Calculated properties

monoclinic HfO2 in P21/c, Cr on the Hf site, net spin 3 μB at charge -1 and 4 μB at charge -2 | HISS (remark: one vibration describes it poorly; such values missed their lab check) | Huang–Rhys factor in charge state -1, starting from the geometry of charge state -2: 58 | effective phonon energy ħΩ in charge state -1, along the -1/-2 configuration coordinate: 35 meV | Huang–Rhys factor in charge state -2, starting from the geometry of charge state -1: 61 | effective phonon energy ħΩ in charge state -2, along the -1/-2 configuration coordinate: 22 meV
alpha-quartz SiO2, Ir interstitial defect, net spin 0 μB at charge -1 and 1 μB at charge -2, in a metastable form at charge -2 | DD-r2SCAN (remark: one vibration describes it poorly; such values missed their lab check) | Huang–Rhys factor in charge state -1, starting from the geometry of charge state -2: 61 | effective phonon energy ħΩ in charge state -1, along the -1/-2 configuration coordinate: 23 meV | effective phonon energy ħΩ in charge state -2, along the -1/-2 configuration coordinate: 24 meV | luminescence band width at 0 K for capture of a hole by the defect with charge -2: 0.52 eV